Computed values

rev-vdW-DF2 predicts that monoclinic K2Li2HfTe4 (space group C2/m, no. 12) (remark: doubtful) has a CBM effective mass of 0.32 m₀.
DFT-r2SCAN gives tetragonal Zn2GeTe4 (space group I-42m, no. 121) a CBM effective mass of 0.47 m₀.
DFT-PBEsol gives β-Al2TiO5 (space group Cmcm, no. 63) (+1.2% biaxial strain in the (001) plane) a CBM effective mass of 2.64 m₀.
DFT-r2SCAN gives Na2PdO3 (space group C2/m) a CBM effective mass of 1.40 m₀.
GLLB-SC predicts that chalcopyrite CuGaS2 (-1% uniaxial strain along [110]) has a CBM effective mass of 0.18 m₀. As measured, unstrained CuGaS2 (I-42d) has an electron mass of 0.13 m_e (phase-shift-difference).
WC gives hexagonal BaLiBi (space group P63/mmc, no. 194) a CBM effective mass of 0.28 m₀.
DFT-r2SCAN predicts that tetragonal Zn3P2 (at 5 GPa) has a CBM effective mass of 0.23 m₀.
LAK gives tetragonal Sr4PbS5 (space group I4/mmm, no. 139) a CBM effective mass of 0.26 m₀.
rVV10 gives monoclinic C10H8As3O6V (space group C2, no. 5) a CBM effective mass of 1.29 m₀.
DFT-HSE06 gives Cs2SiCl5Br (space group I4mm) a CBM effective mass of 0.63 m₀.
mTASK predicts that tetragonal ordered Cs0.5Na0.5Br (space group P4/nmm, no. 129) (+1.5% biaxial strain in the (001) plane, other dimensions held) has a CBM effective mass of 0.43 m₀.
SCAN predicts that r-BN (space group R3m, no. 160) has a CBM effective mass of 0.49 m₀.